First-principles data

Task: estimate the r²SCAN result for the (110) facet of PdBaTe [No. 109] (11.4 Å film).
Answer: surface energy 0.5 J/m²

Q: What does LDA give for rhombohedral As₂Te₃?
A: The calculated gap between filled and empty levels is 0.169 eV.

Task: estimate the SOGGA result for Rh₃Li₂NaS₆ [No. 148].
Answer: volume 16 Å³ per atom

Task: estimate the PBEsol+DMFT result for a (10-10)-oriented film of AlCu₅ (about 8 Å thick ({11-20} on the underlying hexagonal axes), with Ru for the outermost Cu).
Answer: largest lasting moment of a d shell in the paramagnet 0.406 μB, largest instantaneous moment of a d shell 1.607 μB and mass enhancement of the quasiparticles 1.327

Q: What does HSE give for Y substituting for La in CsLaSTe [R3m] (1 in 13)?
A: The lattice constant a is 4.501 Å, the lattice constant c is 25.58 Å, the mean distance from the doped site to its 6 nearest neighbours is 2.973 Å and the change in volume per atom is -0.783 %.

Task: estimate the HSE result for the (010) surface of Au3Sn2Sb [C2/c] (8.5 Å film).
Answer: density of states within about 0.2 eV of the Fermi level 0.352 states/eV per atom

Task: estimate the r²SCAN result for V_In× (site 1 of 2) in HfIn₂MgO₆ [No. 146] (40-atom cell, from the pure elements).
Answer: defect formation energy 8.4 eV

Task: estimate the HSE result for the (11-20) facet of Co₂Sb₃ [No. 167] (9.6 Å film).
Answer: calculated band gap 0.0 eV

Q: What does r²SCAN give for RuSr₂H₆ [No. 225]?
A: The energy of formation is -0.7 eV per atom.

Task: estimate the HSE result for Te substituting for Sb in CdSb2 [I4122] (1 in 16) (remark: doubtful: it includes the strain energy of another functional's geometry).
Answer: substitution energy 0.2 eV

Q: What does rVV10 give for IrLi₂I₃Br₃ [No. 1]?
A: The energy of formation is -1.0 eV per atom.

Q: What does r²SCAN give for V_Ca× (8-fold site) in Pt₄YCa₃ [No. 139] (32-atom cell)?
A: The density of states within about 0.4 eV of the Fermi level is 0.264 states/eV per atom.

Task: estimate the rVV10 result for a neutral Li interstitial in HfPt4S2Se8 [P-3m1] (45-atom cell).
Answer: density of states within about 0.4 eV of the Fermi level 0.300 states/eV per atom

Task: estimate the GGA-PBEsol result for the (110) facet of ZnAg₂Ca₃ [No. 123] (7.7 Å film).
Answer: work function 3.0 eV

Q: What does r²SCAN give for Pt_Pd (12-fold site) in Pd₆SrSi₄ [No. 187] (1 in 18)?
A: The substitution energy is -0.3 eV.

Task: estimate the LDA result for Ga substituting for Cu in L10 AuCu [P4/mmm] (1 in 16).
Answer: density of states within about 0.4 eV of the Fermi level 0.295 states/eV per atom

Q: What does PET-OMat-S (machine-learned potential) give for the (10-10) surface of TaNbN2 [P-62m] (10.3 Å film)?
A: The surface energy is 2.7 J/m².

Q: What does SOGGA give for PdY₂Ca [No. 123]?
A: The density of states within about 0.4 eV of the Fermi level is 1.141 states/eV per atom.

Task: estimate the r²SCAN+SOC result for Sn₄Mg₂Sr [No. 2].
Answer: density of states within about 0.4 eV of the Fermi level 0.359 states/eV per atom

Q: What does r²SCAN give for HgZn3S4 [Pm]?
A: The calculated widest gap near the Fermi level is 1.558 eV and the calculated gap between filled and empty levels is 1.558 eV.

Task: estimate the r²SCAN+rVV10+SOC result for the (11-20) facet of Ga₃In₂PSb₄ [No. 160] (8.7 Å film) (remark: doubtful: it includes the strain energy of another functional's geometry).
Answer: surface energy 0.5 J/m²

Q: What does r²SCAN give for Ag_Mg (8-fold site) in AuSc₅Mg₄ [No. 123] (1 in 16)?
A: The density of states within about 0.4 eV of the Fermi level is 0.899 states/eV per atom.

Task: estimate the r²SCAN+D3(BJ) result for the (001) facet of NbTi₂Ge₆ [No. 21] (6.7 Å film).
Answer: density of states within about 0.2 eV of the Fermi level 0.916 states/eV per atom

Task: estimate the r²SCAN result for the (100) facet of In₅N₂P₂Sb [No. 119] (3.9 Å film) (remark: doubtful: the gap is so narrow that the bands may be crossed or inverted).
Answer: calculated band gap 0.1 eV

Q: What does HSE give for GaAlBP3 [P3m1]?
A: The calculated widest gap near the Fermi level is 1.310 eV and the calculated gap between filled and empty levels is 1.310 eV.

Q: What does r²SCAN give for the (100) facet of AlIn₂N₂As [No. 44] (7.3 Å film)?
A: The surface energy is 1.0 J/m².

Task: estimate the GGA-PBEsol result for Au_Ir (site 1 of 2) in Co₁₁Ir₃ [No. 187] (8.33% Au) (remark: doubtful: differences from other cells or methods may come from unequal k-meshes, smearings or other settings).
Answer: density of states within about 0.4 eV of the Fermi level 1.125 states/eV per atom, spin polarisation near the Fermi level -27.76 %, net spin moment of the cell 72.59 μB and largest spin moment on one atom 1.734 μB

Task: estimate the r²SCAN+rVV10+SOC result for the (010) surface of Mg5CdS6 [C2/m] (16.6 Å film).
Answer: ionization potential 5.2 eV

Task: estimate the GGA-PBEsol result for CuRu₄Nb₃ [No. 139].
Answer: density of states within about 0.2 eV of the Fermi level 0.345 states/eV per atom, shear modulus (Hill average) 100.5 GPa, Young's modulus (Hill average) 266.1 GPa, elastic constant C11 406.5 GPa, elastic constant C12 164.2 GPa and elastic constant C13 188.6 GPa

Task: estimate the AM05 result for Cᵢ× in Al₃FeBa [No. 221] (35-atom cell).
Answer: density of states within about 0.4 eV of the Fermi level 0.360 states/eV per atom

Q: What does HSEsol+SOC give for Ag₃CuPt₈ [No. 115] (remark: doubtful)?
A: The density of states within about 0.4 eV of the Fermi level is 0.322 states/eV per atom.

Task: estimate the r²SCAN+SOC result for the (001) facet of Sn₂Pd₃Au₂ [No. 12] (19.6 Å film).
Answer: surface energy 0.9 J/m²